{"formula": "monoclinic As3In4N", "sg": "No. 4", "case": "neutral missing In atom (site 4 of 4), 32-atom host supercell, chemical potentials taken from the elemental phases", "xc": "DFT (PBEsol)", "formation energy [eV]": 1.23}
{"formula": "HfW2C2", "sg": "R-3m", "case": "P substituting for C, 1 in 14", "xc": "r2SCAN meta-GGA", "substitution energy [eV]": 1.49}
{"formula": "monoclinic AgGaTe2(010) surface", "sg": "No. 14", "case": "12.2 Å thick film", "xc": "SOGGA", "ionization potential [eV]": 5.14}
{"formula": "La2AgBi", "sg": "P4/mmm", "case": "neutral La interstitial, 32-atom cell", "xc": "DFT (PBEsol)", "density of states within about 0.4 eV of the Fermi level [states/eV per atom]": 0.907}
{"formula": "monoclinic Fe5Ga7Zr", "sg": "No. 8", "case": "neutral Zr-on-Fe antisite (next to 4 Fe and 6 Ga), 26-atom host supercell, chemical potentials taken from the elemental phases", "xc": "r2SCAN meta-GGA", "formation energy [eV]": 0.82}
{"formula": "tetragonal Al3Ni2Pd(110) surface", "sg": "No. 123", "case": "10.3 Å thick film", "xc": "HSE06 hybrid DFT", "remark": "doubtful: it includes the strain energy of another functional's geometry", "surface energy [J/m2]": 1.60}
{"formula": "orthorhombic GeKNaO3", "sg": "No. 33", "case": "neutral missing O atom (site 2 of 3), 48 atoms/cell", "xc": "HSE06 hybrid DFT", "calculated widest gap near the Fermi level [eV]": 3.681, "calculated gap between filled and empty levels [eV]": 3.681}
{"formula": "tetragonal MoRuTi2", "sg": "No. 123", "case": "neutral missing Ti atom, 32-atom host supercell, chemical potentials taken from the elemental phases", "xc": "r2SCAN meta-GGA", "formation energy [eV]": 3.86}
{"formula": "tetragonal Ac2MgO4", "sg": "No. 139", "case": "neutral missing Ac atom, 35 atoms/cell", "xc": "PBE0-1/3", "calculated widest gap near the Fermi level [eV]": 3.837, "calculated gap between filled and empty levels [eV]": 1.642, "net spin moment of the cell [μB]": 3, "largest spin moment on one atom [μB]": 0.752}
{"formula": "trigonal HgSTe2Zn2", "sg": "No. 156", "case": "neutral missing Hg atom, 24 atoms/cell", "xc": "r2SCAN meta-GGA", "mean outward shift of the defect site's first shell of neighbours [Å]": -0.308, "largest shift of a host atom [Å]": 0.383}
{"formula": "trigonal Mn2NiO8", "sg": "No. 147", "xc": "HISS", "largest spin moment on one atom [μB]": 1.673}
{"formula": "orthorhombic MgSb2Sn2", "sg": "No. 36", "xc": "r2SCAN meta-GGA", "volume [Å³/atom]": 29.3}
{"formula": "MgCd2SSe2", "sg": "Cmc21", "case": "(010) surface, 3.6 Å film", "xc": "PBEsol+D3", "remark": "doubtful: it includes the strain energy of another functional's geometry", "surface energy [J/m2]": 0.47}
{"formula": "hexagonal Al2BFe6", "sg": "No. 189", "case": "neutral Al-on-Fe antisite (13-fold site), 27 atoms/cell", "xc": "r2SCAN meta-GGA", "mean outward shift of the defect site's first shell of neighbours [Å]": 0.017, "largest shift of a host atom [Å]": 0.094}
{"formula": "Cs2Se", "case": "(010) film, about 10 Å thick, with K for the outermost Cs", "xc": "HSEsol", "electron affinity [eV]": 1.21}
{"formula": "ScSeS", "sg": "P-1", "case": "(100) surface, 14.9 Å film", "xc": "DFT (PBEsol)", "ionization potential [eV]": 4.63}